ZnTe/Cd0.75Mg0.25S0.375Se0.625, coherently strained to (001)-oriented ZnTe by HSE06 with spin–orbit coupling -> electron barrier from ZnTe into Cd0.75Mg0.25S0.375Se0.625 -1.11 eV, hole barrier from ZnTe into Cd0.75Mg0.25S0.375Se0.625 1.09 eV, calculated energy gap of ZnTe 1.99 eV, calculated energy gap of Cd0.75Mg0.25S0.375Se0.625 1.97 eV
1L-Sb2Te2Se/1L-SnS by r2SCAN+rVV10 with HSE06 band edges (remark: this method failed a lab check: barrier for holes) -> hole barrier from SnS into Sb2Te2Se 0.0201 eV
fcc Rh (111) on a palmierite-type Ba3P2O8 (0001) substrate, lattice match 2 by r2SCAN+rVV10 (remark: this method failed a lab check: work of separation) -> interfacial work of separation 0.503 J/m2
Y3ScO [Pm-3m] by DFT-r2SCAN -> average volume per atom 23.5 Å³/atom